Computed values

Task: estimate the r²SCAN result for Ti₄PdZn (space group P4/mmm, #123).
Answer: interband ε2 (3 eV) 12 and interband ε2 (5 eV) 7.9

Task: estimate the r²SCAN result for Zr₃PtAu₂Al₃ (space group P6̄2m, #189).
Answer: interband ε2 (3 eV) 11 and interband ε2 (5 eV) 10

Q: What does r²SCAN give for SrMg₄In₈ (space group I4/mmm, #139)?
A: The interband ε2 (3 eV) is 8.7 and the interband ε2 (5 eV) is 1.7.

Q: What does r²SCAN give for CaIr2Al10 (space group Cmcm)?
A: The interband ε2 (3 eV) is 20 and the interband ε2 (5 eV) is 8.9.

Q: What does r²SCAN give for BaIr₂B₂ (space group I4/mmm, #139)?
A: The interband ε2 (0.5 eV) is 19, the interband ε2 (0.75 eV) is 12, the interband ε2 (1 eV) is 8.9, the interband ε2 (1.25 eV) is 7.6, the interband ε2 (1.5 eV) is 10 and the interband ε2 (2 eV) is 8.8.

Q: What does r²SCAN give for Hf₂IrPd (space group Cmcm, #63)?
A: The interband ε2 (3 eV) is 11 and the interband ε2 (5 eV) is 11.

Q: What does r²SCAN give for MgNi2Cu3 (space group P6/mmm)?
A: The interband ε2 (3 eV) is 12 and the interband ε2 (5 eV) is 5.4.

Task: estimate the r²SCAN result for PrPd2Al (space group Pnma).
Answer: interband ε2 (3 eV) 12 and interband ε2 (5 eV) 6.0

Task: estimate the r²SCAN result for ZrIn2 (space group Pnma).
Answer: interband ε2 (3 eV) 19 and interband ε2 (5 eV) 11

Q: What does r²SCAN give for ScFe₂Si₂ (space group I4/mmm, #139)?
A: The interband ε2 (0.5 eV) is 47, the interband ε2 (0.75 eV) is 33, the interband ε2 (1 eV) is 29, the interband ε2 (1.25 eV) is 24, the interband ε2 (1.5 eV) is 20 and the interband ε2 (2 eV) is 16.

Q: What does r²SCAN give for Sc₂PtGa₃ (space group Pmm2, #25)?
A: The interband ε2 (3 eV) is 13 and the interband ε2 (5 eV) is 10.

Q: What does r²SCAN give for Pt2ZrGa (space group Cmcm)?
A: The interband ε2 (0.5 eV) is 15, the interband ε2 (0.75 eV) is 12, the interband ε2 (1 eV) is 18, the interband ε2 (1.25 eV) is 20, the interband ε2 (1.5 eV) is 21 and the interband ε2 (2 eV) is 23.

Task: estimate the r²SCAN result for Sc2PdZn (space group P4/mmm).
Answer: interband ε2 (0.5 eV) 31, interband ε2 (0.75 eV) 32, interband ε2 (1 eV) 28, interband ε2 (1.25 eV) 18, interband ε2 (1.5 eV) 15 and interband ε2 (2 eV) 8.3

Q: What does r²SCAN give for CaPdAs (space group Pnma, #62)?
A: The interband ε2 (3 eV) is 9.2 and the interband ε2 (5 eV) is 6.9.

Q: What does r²SCAN+rVV10 give for La₄SnBiTe₂ (space group P2/m, #10)?
A: The interband ε2 (3 eV) is 9.0 and the interband ε2 (5 eV) is 8.8.

Q: What does r²SCAN give for La₂Ag₆Zn₃ (space group P6̄2m, #189)?
A: The interband ε2 (0.5 eV) is 94, the interband ε2 (0.75 eV) is 51, the interband ε2 (1 eV) is 52, the interband ε2 (1.25 eV) is 34, the interband ε2 (1.5 eV) is 24 and the interband ε2 (2 eV) is 13.

Q: What does r²SCAN give for Ca₂Ni₆BP (space group R3̄m, #166)?
A: The interband ε2 (0.5 eV) is 95, the interband ε2 (0.75 eV) is 53, the interband ε2 (1 eV) is 40, the interband ε2 (1.25 eV) is 29, the interband ε2 (1.5 eV) is 19 and the interband ε2 (2 eV) is 14.

Task: estimate the r²SCAN result for Mg4Pd3Au2 (space group C2/m).
Answer: interband ε2 (3 eV) 8.0 and interband ε2 (5 eV) 4.1

Task: estimate the r²SCAN result for Sr₃Pt₂In₃ (space group C2/m, #12).
Answer: interband ε2 (0.5 eV) 71, interband ε2 (0.75 eV) 46, interband ε2 (1 eV) 35, interband ε2 (1.25 eV) 23, interband ε2 (1.5 eV) 17 and interband ε2 (2 eV) 10

Q: What does r²SCAN give for La3Cu4Si4 (space group Immm)?
A: The interband ε2 (3 eV) is 12 and the interband ε2 (5 eV) is 8.2.

Q: What does r²SCAN give for RuCuZn₄ (space group Cmmm, #65)?
A: The interband ε2 (0.5 eV) is 60, the interband ε2 (0.75 eV) is 22, the interband ε2 (1 eV) is 11, the interband ε2 (1.25 eV) is 10, the interband ε2 (1.5 eV) is 16 and the interband ε2 (2 eV) is 15.

Q: What does r²SCAN give for TmCo2Ge2 (space group I4/mmm)?
A: The interband ε2 (0.5 eV) is 74, the interband ε2 (0.75 eV) is 39, the interband ε2 (1 eV) is 31, the interband ε2 (1.25 eV) is 28, the interband ε2 (1.5 eV) is 20 and the interband ε2 (2 eV) is 13.

Task: estimate the r²SCAN+rVV10 result for Sn4Se3S2 (space group C2/m).
Answer: interband ε2 (3 eV) 17 and interband ε2 (5 eV) 7.5

Q: What does r²SCAN give for LaPdGeSi (space group Cmcm, #63)?
A: The interband ε2 (3 eV) is 12 and the interband ε2 (5 eV) is 7.5.

Task: estimate the r²SCAN result for SrIr₂In₂ (space group P2₁/m, #11).
Answer: interband ε2 (3 eV) 9.5 and interband ε2 (5 eV) 4.3

Task: estimate the r²SCAN result for CrB-type titanium monoboride.
Answer: interband ε2 (0.5 eV) 10, interband ε2 (0.75 eV) 12, interband ε2 (1 eV) 15, interband ε2 (1.25 eV) 15, interband ε2 (1.5 eV) 18 and interband ε2 (2 eV) 15

Task: estimate the r²SCAN result for URhAl (space group P6̄2m, #189).
Answer: interband ε2 (0.5 eV) 64, interband ε2 (0.75 eV) 56, interband ε2 (1 eV) 45, interband ε2 (1.25 eV) 35, interband ε2 (1.5 eV) 30 and interband ε2 (2 eV) 25

Q: What does r²SCAN give for Nb2AuSn (space group P4/mmm)?
A: The interband ε2 (0.5 eV) is 64, the interband ε2 (0.75 eV) is 40, the interband ε2 (1 eV) is 31, the interband ε2 (1.25 eV) is 28, the interband ε2 (1.5 eV) is 23 and the interband ε2 (2 eV) is 17.

Q: What does r²SCAN give for La₅RuPb₃ (space group P6₃/mcm, #193)?
A: The interband ε2 (0.5 eV) is 59, the interband ε2 (0.75 eV) is 36, the interband ε2 (1 eV) is 25, the interband ε2 (1.25 eV) is 24, the interband ε2 (1.5 eV) is 20 and the interband ε2 (2 eV) is 19.

Task: estimate the r²SCAN result for Ni2P (space group Fm-3m).
Answer: interband ε2 (0.5 eV) 37, interband ε2 (0.75 eV) 14, interband ε2 (1 eV) 8.7, interband ε2 (1.25 eV) 8.9, interband ε2 (1.5 eV) 9.1 and interband ε2 (2 eV) 7.6

Task: estimate the r²SCAN result for Hf₄PtN₂ (space group Cmcm, #63).
Answer: interband ε2 (0.5 eV) 52, interband ε2 (0.75 eV) 45, interband ε2 (1 eV) 28, interband ε2 (1.25 eV) 22, interband ε2 (1.5 eV) 17 and interband ε2 (2 eV) 14

Task: estimate the r²SCAN result for Ca₃Pd₂Ag (space group P4/mmm, #123).
Answer: interband ε2 (0.5 eV) 20, interband ε2 (0.75 eV) 28, interband ε2 (1 eV) 50, interband ε2 (1.25 eV) 38, interband ε2 (1.5 eV) 16 and interband ε2 (2 eV) 5.9